Calculated properties

a-GaZnO (Ga:Zn = 1:2), O atom (bonded to 4 Zn; 3.48 Å from the defect) at an O vacancy (charge +2; the missing O was bonded to 1 Ga and 3 Zn; nearest metals Ga at 2.1 Å, Zn at 2.3 Å, Zn at 2.4 Å, Zn at 2.5 Å and Zn at 3.2 Å)
functional: LAK on r2SCAN geometries
remark: such values missed their lab check; a learned potential made the glass
electric quadrupole coupling constant C_Q of the O-17 nucleus: 3.92 MHz